{"compound": "deposition of ruthenium on Ru(0001) by thermal ALD cycles of Ru(p-cymene)(C(CH2)3)/O₃", "system": "doses: 10 Pa for 2 s then 100 Pa for 10 s, with 5 s purges, cymene: p-cymene, tmm: trimethylenemethane", "method": "a mean-field microkinetic model on rev-vdW-DF2 (worse than guessing on published processes)", "remark": "this model missed its lab check; the model has no sink for the precursor's carbon, so any that stays limits growth; no growth of Ru, with solid RuO2 favoured; that may be false, as this functional puts deposition too far uphill", "net Ru atom uptake per ALD cycle at 100 °C [atoms/nm²]": 0.00, "net Ru atom uptake per ALD cycle at 200 °C [atoms/nm²]": 0.00}
{"compound": "thermal ALD of RuSi on Ru/Si-terminated CsCl-type RuSi(110) from Ru(tmm)(CO)3, then SiH3N(CH3)2", "system": "doses: 10 Pa for 2 s then 100 Pa for 10 s, with 5 s purges, tmm: trimethylenemethane", "method": "a mean-field microkinetic model on RPBE//rev-vdW-DF2 (worse than guessing on published processes)", "remark": "this model missed its lab check; the model has no sink for the precursor's carbon, so any that stays limits growth; no growth of RuSi; that may be false, as this functional puts deposition too far uphill", "net Ru atom uptake per ALD cycle at 300 °C [atoms/nm²]": 0.00, "net Si atom uptake per ALD cycle at 300 °C [atoms/nm²]": 0.00, "net Ru atom uptake per ALD cycle at 400 °C [atoms/nm²]": 0.00, "net Si atom uptake per ALD cycle at 400 °C [atoms/nm²]": 0.00}